Calculations on 6.25 cat.% Al + 6.25 cat.% Sc co-doped tetragonal Hf₀.₅Zr₀.₅O₂ (P42/nmc) with compensating O vacancies on 3.12% of O sites (no applied stress, one SQS realization with cell contents Hf₁₄Zr₁₄Al₂Sc₂O₆₂) with DFT-PBEsol (remark: the same calculation in r2SCAN+rVV10 missed its lab check; the tetragonal cell is distorted, and is tetragonal only on average; the cell is held, and may deform if free; linear only in small fields) yield a mean static dielectric constant at fixed strain of 54.4, a lowest principal low-frequency permittivity at constant strain, electronic plus ionic of 25.9, an intermediate principal clamped static permittivity ε^S of 39.3 and a highest principal component of the static clamped-strain permittivity of 98.1.